Ru(0001) (clean surface), reaction Hf(OtBu)4 → Hf(OtBu)3* + OtBu* (Hf(OtBu)4 = tetrakis(tert-butoxo)hafnium) at a full inhibitor layer of bis(dimethylamino)dimethylsilane (bound by SiMe2(NMe2)2 → SiC6H17N2* + ½ H2; 1.9 per nm²), 1.57 nm² cell
functional: rev-vdW-DF2//r²SCAN+rVV10
remark: not checked against measurements; from a constrained structure, not a true saddle; the inhibitors move aside, over an unknown barrier
transition-state energy relative to the separated reactants: 3.66 eV
activation barrier from the adsorbed state: 4.42 eV
shift of the transition-state energy by the inhibitor, inhibited less uninhibited surface, each at its best site: 5.32 eV

bare W(110), reaction HfCp(NMe2)3 → C11H22HfN3* + H* (by C-H scission; HfCp(NMe2)3 = (cyclopentadienyl)tris(dimethylamido)hafnium) at a full inhibitor layer of CF3COOH (bound by CF3COOH → C2OF3* + O* + ½ H2; 3.4 per nm²), 1.48 nm² cell
functional: r²SCAN+rVV10
remark: not checked against measurements
transition-state energy relative to the separated reactants: -1.40 eV
shift of the transition-state energy by the inhibitor, inhibited less uninhibited surface, each at its best site: 1.81 eV

methylated amorphous SiO2 (a model of SiOCH), with 2.8 Si-CH3 and 1.4 OH per nm², reaction O-H* + Ru(tmm)(CO)3 → O-Ru(CO)3(tmm·H)* (Ru(tmm)(CO)3 = tricarbonyl(trimethylenemethane)ruthenium) at a full inhibitor layer of tris(dimethylamino)(methyl)silane (bound by SiMe(NMe2)3 + H* → SiC5H15N2* + C2H7N; 0.7 per nm²), 1.45 nm² cell
functional: HSE06-D3(BJ)//r²SCAN+rVV10
remark: not checked against measurements; one patch of a glass that a learned potential made; the slab may have a lower form
transition-state energy relative to the separated reactants: 1.25 eV
activation barrier from the adsorbed state: 1.89 eV
shift of the transition-state energy by the inhibitor, inhibited less uninhibited surface, each at its best site: 0.81 eV
reaction energy to the adsorbed products, relative to the separated reactants: 0.32 eV

NH₂/NH-terminated amorphous Si₃N₄ (4.3 NH₂/nm², 4.3 NH/nm²), reaction N-H* + HfCl4 → N-HfCl3* + HCl at a full inhibitor layer of 2,2,6,6-tetramethyl-3,5-heptanedione (enol) (bound by Hthd + NH2* → C11H19O2* + NH3; 1.7 per nm²), 1.16 nm² cell
functional: rev-vdW-DF2//r²SCAN+rVV10
remark: not checked against measurements; a higher saddle may lie on the way; its edge-sharing tetrahedra may be unusually reactive; one patch of a glass that a learned potential made; the slab has a lower form
transition-state energy relative to the separated reactants: 2.44 eV
activation barrier from the adsorbed state: 2.80 eV
shift of the transition-state energy by the inhibitor, inhibited less uninhibited surface, each at its best site: 3.51 eV

amorphous Al₂O₃ surface with an OH density of 7.2 nm⁻², reaction O-H* + AlMe3 → O-AlMe2* + CH4 (AlMe3 = trimethylaluminium) at a full inhibitor layer of (dimethylamino)trimethylsilane (bound by SiMe3(NMe2) + H* → SiC3H9* + C2H7N; 2.7 per nm²), 1.11 nm² cell
functional: rev-vdW-DF2//r²SCAN+rVV10
remark: not checked against measurements; one patch of a glass that a learned potential made; the slab has a lower form
transition-state energy relative to the separated reactants: -0.15 eV
activation barrier from the adsorbed state: 0.50 eV
shift of the transition-state energy by the inhibitor, inhibited less uninhibited surface, each at its best site: 1.16 eV
reaction energy to the adsorbed products, relative to the separated reactants: -2.20 eV
energy of the separated products relative to the separated reactants: -2.06 eV

amorphous HfO₂ surface with an OH density of 6.7 nm⁻², reaction O-H* + Ru(tmm)(CO)3 → O-Ru(CO)3(tmm·H)* (Ru(tmm)(CO)3 = tricarbonyl(trimethylenemethane)ruthenium) at a full inhibitor layer of aniline (bound by aniline + OH* → C6H6N* + H2O; 4.2 per nm²), 1.19 nm² cell
functional: rev-vdW-DF2//r²SCAN+rVV10
remark: not checked against measurements; from a constrained structure, not a true saddle; one patch of a glass that a learned potential made
transition-state energy relative to the separated reactants: 4.25 eV
activation barrier from the adsorbed state: 4.68 eV
shift of the transition-state energy by the inhibitor, inhibited less uninhibited surface, each at its best site: 3.72 eV